{"formula": "beta-Si3N4", "sg": "P63/m", "case": "As substitutional on Si, total magnetic moment 1 μB for q = 0 and 0 μB for q = -1, metastable configuration at q = 0", "xc": "HSE06", "remark": "it has rearranged away from the named sites; one charge is never the lowest (negative U); such values missed their lab check", "relaxation energy (charge 0, from the geometry of charge -1) [eV]": 0.88, "Huang Rhys factor (charge 0, from the geometry of charge -1)": 11, "effective phonon energy (charge 0, along the 0/-1 configuration coordinate) [meV]": 69, "relaxation energy (charge -1, from the geometry of charge 0) [eV]": 0.96, "Huang Rhys factor (charge -1, from the geometry of charge 0)": 11, "effective phonon energy (charge -1, along the 0/-1 configuration coordinate) [meV]": 77}
{"formula": "m-HfO2", "case": "Fe substitutional on Hf, net spin moment: 5 μB for charge +1, 4 μB for charge 0", "xc": "r2SCAN", "remark": "the spin is unsure; one charge would lose its carrier to a band; from an extrapolated curve; such values missed their lab check", "relaxation energy (charge +1, from the geometry of charge 0) [eV]": 0.72, "Huang Rhys factor (charge +1, from the geometry of charge 0)": 25}
{"formula": "zinc-blende SiGe", "sg": "F-43m", "case": "interstitial Fe, an ordered alloy, net spin 3 μB at charge +1 and 2 μB at charge 0", "xc": "HISS", "remark": "such values missed their lab check", "relaxation energy (charge +1, from the geometry of charge 0) [eV]": 0.15, "Huang Rhys factor (charge +1, from the geometry of charge 0)": 6.5, "effective phonon energy (charge +1, along the +1/0 configuration coordinate) [meV]": 22, "relaxation energy (charge 0, from the geometry of charge +1) [eV]": 0.14, "Huang Rhys factor (charge 0, from the geometry of charge +1)": 6.2, "effective phonon energy (charge 0, along the +1/0 configuration coordinate) [meV]": 23}
{"formula": "alpha-quartz SiO2", "sg": "P3221", "case": "interstitial Au, net spin 1 μB at charge +2 and 0 μB at charge +1", "xc": "r2SCAN", "remark": "one charge would lose its carrier to a band; from an extrapolated curve; such values missed their lab check", "relaxation energy (charge +2, from the geometry of charge +1) [eV]": 0.85, "Huang Rhys factor (charge +2, from the geometry of charge +1)": 22}
{"formula": "c-Si", "case": "interstitial Au, total magnetic moment 1 μB for q = 0 and 0 μB for q = -1, metastable configuration at q = 0", "xc": "DD-r2SCAN", "remark": "one charge is never the lowest (negative U); such values missed their lab check", "relaxation energy (charge 0, from the geometry of charge -1) [eV]": 0.42}
{"formula": "sapphire (Al2O3)", "case": "P substitutional on O, total magnetic moment 0 μB for q = +3 and 1 μB for q = +2, metastable configuration at q = +3", "xc": "HISS", "remark": "it has rearranged away from the named sites; one charge is never the lowest (negative U); such values missed their lab check", "relaxation energy (charge +3, from the geometry of charge +2) [eV]": 2.77, "Huang Rhys factor (charge +3, from the geometry of charge +2)": 42, "effective phonon energy (charge +3, along the +3/+2 configuration coordinate) [meV]": 62, "relaxation energy (charge +2, from the geometry of charge +3) [eV]": 2.78, "Huang Rhys factor (charge +2, from the geometry of charge +3)": 63, "effective phonon energy (charge +2, along the +3/+2 configuration coordinate) [meV]": 40}
{"formula": "InGaZnO4", "sg": "P2/m", "case": "Al substitutional on Ga next to an O vacancy, cation-ordered structure, O site coordinated by 1 Ga + 3 In (mean distance 2.15 Å), total magnetic moment 0 μB for q = +2 and 1 μB for q = +1", "xc": "DD-r2SCAN", "remark": "one charge is never the lowest (negative U); the pair isn't bound at some charges; from an extrapolated curve; such values missed their lab check", "relaxation energy (charge +1, from the geometry of charge +2) [eV]": 0.89, "Huang Rhys factor (charge +1, from the geometry of charge +2)": 34}
{"formula": "4H-SiC", "case": "Nb substitutional on Si, at the k site of Si, total magnetic moment 1 μ_B for q = 0 and 2 μ_B for q = -1", "xc": "r2SCAN", "remark": "such values missed their lab check", "relaxation energy (charge 0, from the geometry of charge -1) [eV]": 0.34, "Huang Rhys factor (charge 0, from the geometry of charge -1)": 8.0, "effective phonon energy (charge 0, along the 0/-1 configuration coordinate) [meV]": 34, "relaxation energy (charge -1, from the geometry of charge 0) [eV]": 0.30, "Huang Rhys factor (charge -1, from the geometry of charge 0)": 7.4, "effective phonon energy (charge -1, along the 0/-1 configuration coordinate) [meV]": 32}
{"formula": "wurtzite GaN", "case": "F substitutional on N next to a Ga vacancy, net spin moment: 2 μB for charge +1, 1 μB for charge 0", "xc": "r2SCAN", "remark": "the spin is unsure; such values missed their lab check", "relaxation energy (charge +1, from the geometry of charge 0) [eV]": 0.37, "Huang Rhys factor (charge +1, from the geometry of charge 0)": 9.1, "effective phonon energy (charge +1, along the +1/0 configuration coordinate) [meV]": 31, "relaxation energy (charge 0, from the geometry of charge +1) [eV]": 0.36, "Huang Rhys factor (charge 0, from the geometry of charge +1)": 7.9, "effective phonon energy (charge 0, along the +1/0 configuration coordinate) [meV]": 35}